Simulation summary

At the DFT-LDA level, L12 AlFe$_3$ shows a density of states within about 0.2 eV of the Fermi energy of 0.475 states/eV per atom, a ⟨v$_F$⟩ of 3.121 10⁵ m/s, a spin polarization ratio near the Fermi energy of -47.74 % and a maximum local spin moment of 2.350 μ_B. Measurements on AlFe3 (ordered bcc, Fm-3m) find an ordered moment of 2.14 μB (for Fe, Fe site with eight Fe neighbours).
According to PET-OMAD-S (machine-learned potential), the V$_{N}$[0] defect (site 2 of 3) in Hf$_3$Zr$_2$N$_5$ (space group #71) (30-atom cell, from the pure elements) has a formation enthalpy of 3.3 eV.
According to HSEsol, the (100) surface of TiGeO4 (space group Pmn21) (5.8 Å film) has an ionization potential (IP) of 9.2 eV.
At the PBE0@PBE level, the (010) face of GaAlN$_2$ (space group #26) (10.9 Å film) shows a computed minimum direct energy gap of 4.395 eV.
At the RPBE level, CdAl2 (space group Immm) (remark: doubtful: it relaxed to a cell whose proportions differ from the given one's by over 8%; without LO-TO splitting) shows a highest optical phonon frequency at Γ of 270 1/cm.
According to r2SCAN+D3(BJ), the Se$_{S}$ defect (next to 3 Mo) in TiMoS$_4$ (space group #187) (1 in 16) has a ΔE$_{sub}$ of 0.4 eV.
At the DFT (PBE) level, the (010) face of RuRhCoAl$_3$ (space group #38) (6.2 Å film) shows a density of states within about 0.2 eV of the Fermi energy of 0.774 states/eV per atom.
According to PBE+D3(BJ), an atomically thin sheet of Sn$_2$SSe$_3$ (space group #6) (2 layers) has a computed minimum direct energy gap of 0.833 eV.
At the r2SCAN+D3(BJ) level, the V$_{C}$[0] defect in Ti$_3$CN$_2$ (space group #164) (24-atom cell) shows a density of states within about 0.4 eV of the Fermi energy of 0.367 states/eV per atom.
At the PBE+D3(BJ) level, an atomically thin sheet of Pb$_3$SnI$_8$ (space group #10) (2 layers) shows an ionization potential (IP) of 6.0 eV.
According to DFT (PBE), the (110) face of monoclinic Cr$_3$Se$_4$ (10.5 Å film) has a specific surface energy of 0.5 J/m^2.
At the DFT (PBE) level, AlIn2GaO6 (space group R3) shows an ε(0) of 15.